Computed values

clean 2×1 Si(001) with all top-layer sites occupied by germanium, reaction Si (second layer) + Ge (top layer) → Si (top layer) + Ge (second layer) (direct exchange between the top two layers; the two bonded atoms swap places directly, with no adatom or vacancy to help), lateral cell area of 2.36 nm²
functional: transition-state theory on HSE06-D3(BJ)//r2SCAN+rVV10
remark: not checked against measurements
log10 k (k in s⁻¹) at 400 °C: 0.2
log10 k (k in s⁻¹) at 600 °C: 3.3
log10 k (k in s⁻¹) at 800 °C: 5.2
log10 k (k in s⁻¹) at 1000 °C: 6.6